Calculated properties

Q: What does r²SCAN give for a neutral vacancy on the boron sublattice (next to 6 B) in B6P (R-3m, No. 166) (in the phosphorus-rich limit, using a cell of 28 atoms)?
A: The defect formation energy is 4.73 eV.

Task: estimate the GGA-PBE result for Pd4TeSe7 (P3m1) (remark: doubtful: it includes the strain energy of another functional's geometry).
Answer: formation enthalpy -0.25 eV/atom

Q: What does HSE06@PBE give for ordered Ge0.25Si0.75O2 (C2, No. 5)?
A: The computed maximum gap around the Fermi energy is 6.830 eV and the computed E_LUMO − E_HOMO is 6.830 eV.

Task: estimate the r²SCAN result for the (11-20) facet of TaVC (P3m1, No. 156) (t_film = 4.5 Å).
Answer: work function Φ 3.68 eV

Q: What does GGA-PBE give for phosphorus substituting for nitrogen in Zr2AlN (P63/mmc, No. 194) (1 of 8 replaced)?
A: The energy of substitution is 2.11 eV.

Q: What does MACE-MPA-0 (machine-learned potential) give for the (0 1 0) facet of TiSiN2O (Cc, No. 9) (t_film = 5.8 Å)?
A: The E_surf is 1.29 J m⁻².

Task: estimate the PBE+D3(BJ) result for selenium substituting for phosphorus in cubic AlP (1 of 27 replaced).
Answer: computed maximum gap around the Fermi energy 1.637 eV and computed E_LUMO − E_HOMO 0.000 eV
Experimentally, undoped AlP (F-43m) has a band gap of 2.45 eV (300 K, indirect).

Q: What does GGA-PBE give for Al2GaAs3 (Cmc21)?
A: The average bond length from Al to its 4 closest atoms is 2.480 angstrom.